| compound | theory | remark | result |
|---|---|---|---|
| free-standing Janus MoSSe ML (2H) containing O at one Se site | HSE | - | favoured charge state q for E_F in the middle of the gap 0.00 e; sole stable charge state 0.00 e |
| molybdenum vacancy in free-standing single-layer 2H-MoS2 | rev-vdW-DF2 | - | favoured charge state q for E_F in the middle of the gap 0.00 e |
| freestanding monolayer h-BN with Ni substituted at the N site | dielectric-dependent range-separated hybrid r2SCAN | - | favoured charge state q for E_F in the middle of the gap 0.00 e; upper end of the range of stable charges 1 e; lowest stable charge state -1 e |
| potassium adatom on free-standing single-layer phosphorene | dielectric-dependent range-separated hybrid r2SCAN | - | favoured charge state q for E_F in the middle of the gap 1 e; upper end of the range of stable charges 1 e; lowest stable charge state -1 e |
| lithium ad-atom on a single freestanding sheet of 2H-phase WS2 | dielectric-dependent range-separated hybrid r2SCAN | - | favoured charge state q for E_F in the middle of the gap 1 e; upper end of the range of stable charges 1 e; lowest stable charge state 0.00 e |
| intralayer Se interstitial in freestanding monolayer 2H-WSe2 under 2% biaxial compressive strain | HSE | - | favoured charge state q for E_F in the middle of the gap 0.00 e; upper end of the range of stable charges 1 e; lowest stable charge state -1 e |
| vacancy of W in free-standing monolayer WSSe (Janus 2H) | dielectric-dependent range-separated hybrid r2SCAN | - | favoured charge state q for E_F in the middle of the gap 0.00 e; upper end of the range of stable charges 1 e; lowest stable charge state -2 e |
| free-standing BiOCl monolayer with C at the Cl site | dielectric-dependent range-separated hybrid r2SCAN | a further charge may be stable | favoured charge state q for E_F in the middle of the gap 2 e; upper end of the range of stable charges 2 e; lowest stable charge state -2 e |
| OH on Se's site in free-standing monolayer InSe | dielectric-dependent range-separated hybrid r2SCAN | - | favoured charge state q for E_F in the middle of the gap 1 e; upper end of the range of stable charges 1 e; lowest stable charge state -1 e |
| substitutional Mo on the Pt site in freestanding 1T-PtSe2 monolayer | r2SCAN+rVV10 | - | favoured charge state q for E_F in the middle of the gap 0.00 e |
| substitutional Br on the Se site in freestanding 1T-HfSe2 monolayer | HSE | - | favoured charge state q for E_F in the middle of the gap 1 e; upper end of the range of stable charges 1 e; lowest stable charge state 0.00 e |
| substitutional defect Ru_Mo in an unsupported 2H-MoTe2 sheet one monolayer thick | rev-vdW-DF2 | - | favoured charge state q for E_F in the middle of the gap 0.00 e |
| interstitial S inside the layer of free-standing monolayer TiS3 | HSE | a charge is only barely stable | favoured charge state q for E_F in the middle of the gap 0.00 e; upper end of the range of stable charges 1 e; lowest stable charge state 0.00 e |
| free-standing single layer of 1T-SnSe2 with one adsorbed nickel atom | HSE | - | favoured charge state q for E_F in the middle of the gap 1 e; upper end of the range of stable charges 1 e; lowest stable charge state 0.00 e |
| substitutional defect Cr_Se in an unsupported 2H-MoSe2 sheet one monolayer thick | HSE | - | favoured charge state q for E_F in the middle of the gap 0.00 e; upper end of the range of stable charges 1 e; lowest stable charge state -1 e |
| substitutional C on the S site in freestanding 1T-SnS2 monolayer | HSE | a further charge may be stable | favoured charge state q for E_F in the middle of the gap 1 e; upper end of the range of stable charges 1 e; lowest stable charge state -1 e |
| substitutional C on the S site in freestanding 1T-HfS2 monolayer | HSE | - | favoured charge state q for E_F in the middle of the gap 0.00 e; upper end of the range of stable charges 2 e; lowest stable charge state -2 e |
| substitutional Zr on the S site in freestanding 1T-ZrS2 monolayer | rev-vdW-DF2 | a further charge may be stable | favoured charge state q for E_F in the middle of the gap 1 e |
| atomic oxygen adsorbed on a freestanding buckled honeycomb monolayer of antimony | r2SCAN+rVV10 | - | favoured charge state q for E_F in the middle of the gap 0.00 e |
| an adatom of Cl on free-standing monolayer SnSe (puckered) | HSE | - | favoured charge state q for E_F in the middle of the gap -1 e; upper end of the range of stable charges 1 e; lowest stable charge state -1 e |
| V_Pt defect in a suspended 1T-PtS2 monolayer | HSE | - | favoured charge state q for E_F in the middle of the gap 0.00 e; upper end of the range of stable charges 1 e; lowest stable charge state -1 e |
| substitutional Cr on the Zr site in freestanding 1T-ZrSe2 monolayer | HSE | - | favoured charge state q for E_F in the middle of the gap -1 e; upper end of the range of stable charges 0.00 e; lowest stable charge state -1 e |
| Al on Ga's site in free-standing monolayer GaS | HSE | - | favoured charge state q for E_F in the middle of the gap 0.00 e; sole stable charge state 0.00 e |
| single-atom Ge adsorbate on free-standing puckered GeS monolayer | dielectric-dependent range-separated hybrid r2SCAN | - | favoured charge state q for E_F in the middle of the gap 0.00 e; upper end of the range of stable charges 2 e; lowest stable charge state -2 e |